Within HSE12, a neutral Sn-site vacancy (V_Sn) (8-fold site) in tetragonal HfO₈SiSn₂ (I4̄m2) (48 atoms per supercell) (remark: doubtful) is found to have a theoretical largest spacing between adjacent energy levels near the Fermi level of 2.738 eV.
orthorhombic S₄SnZr (Pmc2₁) was studied in rVV10 (remark: without LO-TO splitting), where its top zone-centre optical mode equals 326 cm-1.
Within SevenNet-l3i5+D3(BJ) (machine-learned potential), Mg replacing W (Mg_W) in β-Si₂W (on 1 of 9 sublattice sites) is found to have a substitution energy E_sub of 1.9 eV.
A 2D form of monoclinic Cl₃LiZn (C2/m) (1 layer thick) was studied in optPBE-vdW, where its theoretical energy gap equals 4.7 eV.
Within PBEsol+DMFT, tetragonal Co₃Ga₄Mn (P4/mmm) is found to have a largest screened d-shell local moment in the paramagnetic phase of 2.558 Bohr magnetons and a largest instantaneous d-electron local moment of 2.993 Bohr magnetons.
Within r²SCAN+D3(BJ)-ATM, monoclinic Ca₂Ge₃O₈ (C2/m) is found to have a volume of 12 Å^3/atom.
Within HSEsol, neutral antisite P on the Hg sublattice (P_Hg) in trigonal HgP₂ (P3̄m1) (27 atoms per supercell) is found to have an electronic density of states near the Fermi level (within about 0.4 eV) of 0.129 states/eV per atom.
Within r2SCAN, hexagonal Mo₂N₄TiV (P6̄m2) is found to have a theoretical energy gap of 0.0 eV.